## Re2Al (I4/mmm), 0.2 at.% excess Al
RPBE + transition-state theory with r2SCAN vibrations results
remark: the same calculation in r2SCAN missed its lab check on diffusion in compounds; a lower path may exist
diffusion activation energy Q of Al in the c direction at 300 °C (net atomic transport, not tracer): 5.16 eV
lg D of Al parallel to c at 100 °C, mass-transport diffusivity rather than tracer diffusivity, D in cm² s⁻¹: -71.5
lg D of Al parallel to c at 300 °C, mass-transport diffusivity rather than tracer diffusivity, D in cm² s⁻¹: -47.2
lg D of Al parallel to c at 400 °C, mass-transport diffusivity rather than tracer diffusivity, D in cm² s⁻¹: -40.5

## SiO2-on-silicon system with (110) substrate orientation, Si atom (bonded to 3 Si at 2.35 to 2.41 Å; 2.1 Å from the defect's centre; 3.0 Å into the Si from the interface) at a Si vacancy (charge -1; spin moment 1 μB; 4.8 Å into the Si from the interface) in a stack
PBEsol ΔSCF on HSE06 geometries results
remark: atoms' shifts narrowly missed their lab check; one small model of the interface; the mean of any spin-split line; the frozen core made Si's shifts 12% too large in test molecules
Si 2p core-level binding-energy shift ΔE_B from the average peak position inside the pristine silicon: -0.84 eV

## amorphous InGaZnO4 cooled from the melt at 270 K/ps, Zn atom (bonded to 5 O at 2.05 to 2.11 Å), defect-free, quenched sample 7
LAK on r2SCAN geometries results
remark: such values missed their lab check; a learned potential made the glass
C_Q(⁶⁷Zn): 15.1 MHz

## lanthanum molybdenum sulfide (#148), r2SCAN structure
r2SCAN + Boltzmann transport with a constant mean free path results
remark: this method missed its lab check; so anisotropic that a polycrystal's value can lie far from the mean
ordinary R_H (B ∥ a, B → 0, 295 K): 8.50 ×10⁻¹⁰ m³/C
low-field ordinary Hall coefficient R_H at 295 K for B ∥ c: 29.0 ×10⁻¹⁰ m³/C
ordinary Hall coefficient R_0 in the weak-field limit at 295 K, averaged over directions (negative for electron-like carriers): 15.3 ×10⁻¹⁰ m³/C

## the aqueous cleavage of the Si-Ge bond of SiH(GeH3)2-GeH3 (a cluster model of SiGe) by HF2⁻, 3 further explicit waters, etchant at 1 mol/L, associative path
PBE0-D3(BJ)/SMD//B3LYP-D4 results
remark: this method missed its lab check; no saddle was found, so a constrained structure stands in for it
Gibbs energy of the Si–Ge cleavage transition state (TS2) at 25 °C measured from the reactants at infinite separation: 103.7 kJ mol⁻¹

## pristine (0001) facet of α-phase Al2O3, surface Al atom (bonded to 5 O; 1.6 Å below the adsorbate-free surface's top heavy atom) beside reacted WF6 (split into F4W (on Al and O) and 2 × F (on Al)), coverage 0.73 per nm²
r2SCAN on r2SCAN+rVV10 geometries results
remark: other products may be lower
Bader charge on Al in the ground state: 2.50 e
net Bader charge of the core-ionized aluminum atom, core-hole charge included: 2.94 e

## methyl-terminated OSG (SiCOH) with Me/Si ≈ 0.67 (Si27C18O45H54 cell), reaction Si-CH3 + H2 → Si-H + CH4 of one molecule with one Si-CH3 bond, at one 1.84 Å bond picked as typical, with the attacked Si bonded to 3 O and 1 C, and the leaving C to 3 H and 1 Si at angles of 110°, 110° and 111° to the bond
transition-state theory on r2SCAN+rVV10 results
remark: not checked against measurements; the glass is a bond-switching model; other bonds change too; may be several orders of magnitude too high; no tunnelling or back reaction
log₁₀ k (k in s⁻¹, from the reactant complex, 25 °C): -43.2
common logarithm of the rate per bond in s⁻¹ at sorption equilibrium with 1 bar of gas at 25 °C: -44.5

## elementary step cyclo[CH(SiCl3)CHCHCHCH]_ads → cyclo[CH(SiCl2)CHCHCHCH]_ads + Cl_ads at the Si-terminated NiSi2(111) surface
harmonic transition-state theory on rev-vdW-DF2 results
remark: this method missed its lab check on barriers
log10 k_fwd (s⁻¹) at 200 °C: -1.4
log10 k_fwd (s⁻¹) at 300 °C: 1.0
log10 k_fwd (s⁻¹) at 400 °C: 2.8
lg(k_rev/s⁻¹) at 300 °C, site-normalised, unit coverages: -5.2
log10 of the reactive sticking coefficient at 300 °C: -5.5

## one additional O atom incorporated in an amorphous TiSi matrix, mean over cells
r2SCAN on a learned potential's geometries results
remark: a learned potential made the glass
mean hop length along the easiest endless path: 1.4 Å

## W(CO)6 adsorbed on bare NiAl(110), coverage 1.08 per nm², intact
r2SCAN+rVV10 results
remark: at best metastable, as a reacted form is lower in r2SCAN+rVV10
Bader charge on the adsorbate (net, positive for electron loss): -1.47 e
change in surface work function due to the adsorbate: -0.10 eV

## HCl on Ni-terminated δ-Ni2Si(100), indexed with b < a < c
RPBE//rev-vdW-DF2 results
remark: the same calculation in rev-vdW-DF2 missed its lab check on binding energies; some starts fell apart, so it may be short-lived
harmonic Gibbs free energy of adsorption at 10 Pa and 200 °C: 0.87 eV
harmonic Gibbs free energy of adsorption at 10 Pa and 300 °C: 1.07 eV
harmonic Gibbs free energy of adsorption at 10 Pa and 400 °C: 1.26 eV

## reaction GeH2(CH=CH2)(g) + e⁻ → GeH2⁻(g) + C2H3(g)
B2GP-PLYP-D3(BJ)//ωB97X-D3(BJ) results
remark: not checked against measurements
0 K thermochemical limit for the reaction: 1.59 eV

## InCl3 on Si(100)-(2×1) with each dimer atom capped by a single H, coverage 0.85 per nm², reacted: 1 of its Cl on 1 Si, its In on 1 Si, inserted into a surface bond, and in the surface 1 Si-Si bond opened
rev-vdW-DF2//r2SCAN+rVV10 results
remark: not checked against measurements; counts from the monomer, though the vapour can be largely dimers; other products may be lower
energy change on reactive adsorption of the gas-phase molecule (negative if exothermic): -0.91 eV

## an isolated pair of neutral V and In atoms, lowest electronic state found, head-on collision, by centre-of-mass energy
scalar-relativistic LDA results
remark: not checked against measurements
apsis of the collision at 1 eV: 1.950 Å
apsis of the collision at 3 eV: 1.843 Å
apsis of the collision at 10 eV: 1.630 Å
apsis of the collision at 30 eV: 1.381 Å
apsis of the collision at 100 eV: 1.092 Å
apsis of the collision at 300 eV: 0.833 Å

## a parallel bilayer of PtSe2 on HfS2 in AbC AbC stacking, sites lettered from the bottom, anions in capitals, strained to a common lattice
DFT (LDA) results
remark: not checked against measurements
valence band maximum with respect to the top-surface vacuum level: -5.730 eV
conduction band minimum relative to the top vacuum level: -5.425 eV

## reaction WO2(OH)2(g) + e⁻ → WO(OH)2(g) + O⁻(g)
ωB97M-V//ωB97X-D3(BJ) results
remark: not checked against measurements
0 K thermochemical limit for the reaction: 5.36 eV